## junction between InGaAs (In content 81.25%) and GaAsSb (Sb content 43.75%) grown on InP(001)
HSE06 + spin-orbit coupling results
electron barrier from the first layer into the second: 0.528 eV
hole barrier from the first layer into the second: -0.259 eV
calculated first layer's gap: 0.421 eV
calculated second layer's gap: 0.690 eV

## junction between InP and InAlAs (In content 50%) grown on InP(001)
HSE06 + spin-orbit coupling results
electron barrier from the first layer into the second: 0.221 eV
hole barrier from the first layer into the second: -0.176 eV
calculated first layer's gap: 1.38 eV
calculated second layer's gap: 1.43 eV

## Al0.1875Ga0.8125N/In0.0625Al0.9375N on Al0.1875Ga0.8125N(0001)
HSE06 + spin-orbit coupling results
electron barrier from the first layer into the second: 0.744 eV
calculated first layer's gap: 3.60 eV
calculated second layer's gap: 4.81 eV

## In0.125Ga0.875As/In0.5Ga0.5P on In0.5Ga0.5P(001)
HSE06 + spin-orbit coupling results
electron barrier from the first layer into the second: 0.328 eV
hole barrier from the first layer into the second: 0.525 eV
calculated first layer's gap: 1.08 eV
calculated second layer's gap: 1.94 eV

## Ge/Si on Si0.375Ge0.625(110)
HSE06 + spin-orbit coupling results
electron barrier from the first layer into the second: -0.415 eV
hole barrier from the first layer into the second: 0.750 eV
calculated first layer's gap: 0.602 eV
calculated second layer's gap: 0.937 eV
experiment: the interface of Si with Ge: conduction band offset = 0.05 eV (in size, (001) face, Ge deposited by CVD on (001) Si, probably not pseudomorphic, reverse-bias capacitance), valence band offset = 0.22 eV (Ge's edge is the higher, (100) face, pseudomorphic, strained Si on Ge substrate, X-ray photoelectron spectroscopy)

## junction between AlGaN (Al content 62.5%) and AlGaN (Al content 87.5%) grown on AlN(0001)
HSE06 + spin-orbit coupling results
electron barrier from the first layer into the second: 0.390 eV
calculated first layer's gap: 4.69 eV
calculated second layer's gap: 5.33 eV

## junction between InAs and In0.125Al0.875As0.375Sb0.625 grown on In0.75Al0.25As(001)
HSE06 + spin-orbit coupling results
electron barrier from the first layer into the second: 1.25 eV
hole barrier from the first layer into the second: -0.0651 eV
calculated first layer's gap: 0.316 eV
calculated second layer's gap: 1.50 eV

## junction between AlP and GaP grown on GaP(110)
HSE06 + spin-orbit coupling results
electron barrier from the first layer into the second: 0.610 eV
hole barrier from the first layer into the second: -0.584 eV
calculated first layer's gap: 2.19 eV
calculated second layer's gap: 2.22 eV
experiment: the interface of AlP with GaP (zincblende): valence band offset = 0.55 eV (GaP's edge is the higher)

## junction between AgNbO3 and LaGaO3 grown on AgNbO3(001)
a dielectric-dependent hybrid + spin-orbit coupling results
remark: this method failed a lab check: barrier for electrons
electron barrier from the first layer into the second: 2.56 eV

## junction between In0.75Ga0.25As0.6875P0.3125 and In0.375Al0.625As0.75P0.25 grown on InP(001)
HSE06 + spin-orbit coupling results
electron barrier from the first layer into the second: 0.775 eV
hole barrier from the first layer into the second: 0.220 eV
calculated first layer's gap: 0.756 eV
calculated second layer's gap: 1.75 eV

## junction between In0.5625Al0.3125Ga0.125As and GaAsSb (Sb content 93.75%) grown on InP(001)
HSE06 + spin-orbit coupling results
electron barrier from the first layer into the second: 0.567 eV
hole barrier from the first layer into the second: -0.948 eV
calculated first layer's gap: 1.07 eV
calculated second layer's gap: 0.688 eV

## junction between InAsSb (Sb content 6.25%) and AlAsSb (Sb content 87.5%) grown on GaSb(001)
HSE06 + spin-orbit coupling results
electron barrier from the first layer into the second: 1.37 eV
hole barrier from the first layer into the second: -0.0681 eV
calculated first layer's gap: 0.208 eV
calculated second layer's gap: 1.51 eV

## junction between GaN and AlGaN (Al content 25%) grown on AlN(0001)
HSE06 + spin-orbit coupling results
electron barrier from the first layer into the second: 0.297 eV
calculated first layer's gap: 3.32 eV
calculated second layer's gap: 3.86 eV
experiment: the interface of GaN with Al0.25Ga0.75N: conduction band offset = 0.36 eV (in size)

## junction between In0.5Ga0.5As0.9375Sb0.0625 and Al0.625Ga0.375As0.4375Sb0.5625 grown on InP(001)
HSE06 + spin-orbit coupling results
electron barrier from the first layer into the second: 1.05 eV
hole barrier from the first layer into the second: -0.126 eV
calculated first layer's gap: 0.562 eV
calculated second layer's gap: 1.49 eV

## junction between Zn0.4375Cd0.5625S0.0625Se0.9375 and CdMgS (Cd content 81.25%) grown on InP(001)
HSE06 + spin-orbit coupling results
electron barrier from the first layer into the second: 0.0250 eV
hole barrier from the first layer into the second: 0.695 eV
calculated first layer's gap: 1.71 eV
calculated second layer's gap: 2.43 eV

## ZnTe/MgS on CdS(110)
HSE06 + spin-orbit coupling results
electron barrier from the first layer into the second: -0.400 eV
hole barrier from the first layer into the second: 2.52 eV
calculated first layer's gap: 1.89 eV
calculated second layer's gap: 4.00 eV

## junction between InGaAs (In content 68.75%) and InAsP (P content 50%) grown on In0.75Al0.25As(001)
HSE06 + spin-orbit coupling results
electron barrier from the first layer into the second: 0.199 eV
hole barrier from the first layer into the second: 0.211 eV
calculated first layer's gap: 0.405 eV
calculated second layer's gap: 0.815 eV

## junction between In0.5625Al0.0625Ga0.375As and In0.1875Al0.8125As0.8125Sb0.1875 grown on InP(001)
HSE06 + spin-orbit coupling results
electron barrier from the first layer into the second: 0.834 eV
hole barrier from the first layer into the second: 0.165 eV
calculated first layer's gap: 0.691 eV
calculated second layer's gap: 1.69 eV

## junction between GaAsSb (Sb content 50%) and Al0.375Ga0.625As0.625Sb0.375 grown on InP(001)
HSE06 + spin-orbit coupling results
electron barrier from the first layer into the second: 0.261 eV
hole barrier from the first layer into the second: 0.220 eV
calculated first layer's gap: 0.741 eV
calculated second layer's gap: 1.22 eV

## In0.3125Ga0.6875As0.6875P0.3125/In0.5625Al0.4375P on GaAs(001)
HSE06 + spin-orbit coupling results
electron barrier from the first layer into the second: 0.318 eV
hole barrier from the first layer into the second: 0.641 eV
calculated first layer's gap: 1.24 eV
calculated second layer's gap: 2.20 eV

## junction between GaSb and InAlAs (In content 6.25%) grown on In0.5625Ga0.4375As(110)
HSE06 + spin-orbit coupling results
electron barrier from the first layer into the second: 0.0753 eV
hole barrier from the first layer into the second: 1.29 eV
calculated first layer's gap: 0.412 eV
calculated second layer's gap: 1.78 eV

## junction between ZnCdTe (Zn content 43.75%) and MgSeTe (Te content 75%) grown on Zn0.5Cd0.5Te(001)
HSE06 + spin-orbit coupling results
electron barrier from the first layer into the second: 0.546 eV
hole barrier from the first layer into the second: 0.797 eV
calculated first layer's gap: 1.50 eV
calculated second layer's gap: 2.84 eV

## In0.875Ga0.125As/In0.25Al0.75As0.875Sb0.125 on In0.375Al0.625As(001)
HSE06 + spin-orbit coupling results
electron barrier from the first layer into the second: 1.00 eV
hole barrier from the first layer into the second: 0.360 eV
calculated first layer's gap: 0.376 eV
calculated second layer's gap: 1.74 eV

## junction between GaAsP (P content 6.25%) and GaAs grown on GaAs(001)
HSE06 + spin-orbit coupling results
electron barrier from the first layer into the second: -0.0267 eV
hole barrier from the first layer into the second: -0.0234 eV
calculated first layer's gap: 1.35 eV
calculated second layer's gap: 1.30 eV

## junction between GaN and AlGaN (Al content 50%) grown on ZnO(10−10)
HSE06 + spin-orbit coupling results
electron barrier from the first layer into the second: 0.476 eV
calculated first layer's gap: 3.05 eV
calculated second layer's gap: 3.78 eV

## junction between GaAsSb (Sb content 50%) and InAlAs (In content 25%) grown on In0.26Ga0.74As(001)
HSE06 + spin-orbit coupling results
electron barrier from the first layer into the second: 0.186 eV
hole barrier from the first layer into the second: 0.923 eV
calculated first layer's gap: 0.822 eV
calculated second layer's gap: 1.93 eV

## junction between In0.125Ga0.875As0.1875Sb0.8125 and In0.25Al0.625Ga0.125Sb grown on GaSb(001)
HSE06 + spin-orbit coupling results
electron barrier from the first layer into the second: 0.739 eV
hole barrier from the first layer into the second: 0.116 eV
calculated first layer's gap: 0.355 eV
calculated second layer's gap: 1.21 eV

## junction between InAlAs (In content 68.75%) and GaAsSb (Sb content 93.75%) grown on InP(001)
HSE06 + spin-orbit coupling results
electron barrier from the first layer into the second: 0.581 eV
hole barrier from the first layer into the second: -0.896 eV
calculated first layer's gap: 1.00 eV
calculated second layer's gap: 0.688 eV

## junction between GaAsSb (Sb content 31.25%) and AlAs grown on AlAs0.75Sb0.25(001)
HSE06 + spin-orbit coupling results
electron barrier from the first layer into the second: 0.150 eV
hole barrier from the first layer into the second: 0.821 eV
calculated first layer's gap: 0.821 eV
calculated second layer's gap: 1.79 eV

## junction between SiGe (Ge content 62.5%) and SiGe (Ge content 87.5%) grown on Si0.25Ge0.75(110)
HSE06 + spin-orbit coupling results
electron barrier from the first layer into the second: 0.0820 eV
hole barrier from the first layer into the second: -0.217 eV
calculated first layer's gap: 0.962 eV
calculated second layer's gap: 0.826 eV

## junction between InGaAs (In content 43.75%) and AlGaAs (Al content 50%) grown on GaAs(110)
HSE06 + spin-orbit coupling results
electron barrier from the first layer into the second: 0.642 eV
hole barrier from the first layer into the second: 0.496 eV
calculated first layer's gap: 0.804 eV
calculated second layer's gap: 1.94 eV

## junction between InAlAs (In content 81.25%) and In0.25Al0.75As0.1875Sb0.8125 grown on In0.875Al0.125As(001)
HSE06 + spin-orbit coupling results
electron barrier from the first layer into the second: 1.04 eV
hole barrier from the first layer into the second: -0.424 eV
calculated first layer's gap: 0.676 eV
calculated second layer's gap: 1.30 eV